crystal & space group & theory & remark & maximum zone-center phonon frequency (no LO-TO splitting) [cm^-1] \\
\hline
TiNbRu4Al2 & R-3m & DFT-PBEsol & without LO-TO splitting & 323 \\
MnCoNi$_2$ & Pmmm & DFT-PBEsol & not the ground state; doubtful; without LO-TO splitting & 303 \\
InGa$_2$Bi$_3$ & I-4m2 & PET-OMat-S (machine-learned potential) & without LO-TO splitting & 170 \\
PdSeS & P2$_1$/c & DFT-PBEsol & without LO-TO splitting & 449 \\
W2MoSi6 & C222 & DFT-PBEsol & without LO-TO splitting & 422 \\
IrPd$_2$NiGe$_2$ & P4/nmm & PET-OMat-S (machine-learned potential) & without LO-TO splitting & 276 \\
ordered Hf$_{0.5}$Zr$_{0.5}$N & P4/mmm & PET-OMat-S (machine-learned potential) & without LO-TO splitting & 486 \\
CaYAsS & P4/mmm & DFT-PBEsol & without LO-TO splitting & 255 \\
CuInSSe & R3m & PET-MAD-S 1.6 (machine-learned potential) & without LO-TO splitting & 347 \\
InAlSbBi & R3m & DFT-PBE & without LO-TO splitting & 291 \\
KEuAu$_2$Al$_2$ & Cm & MACE-MPA-0 (machine-learned potential) & without LO-TO splitting & 241 \\
AgInCuSn & Pmn2$_1$ & SevenNet-l3i5 (machine-learned potential) & without LO-TO splitting & 153 \\
FePd (iron palladium) & R-3m & PET-OMat-S (machine-learned potential) & without LO-TO splitting & 237 \\
Ti$_2$IrNiSi$_2$ & Pmn2$_1$ & MACE-MPA-0 (machine-learned potential) & without LO-TO splitting & 401 \\
TiTa$_3$C$_3$ & R3m & PET-MAD-S 1.6 (machine-learned potential) & without LO-TO splitting & 692 \\
Hf$_2$TaC$_3$ & I4/mmm & SevenNet-0 (machine-learned potential) & without LO-TO splitting & 622 \\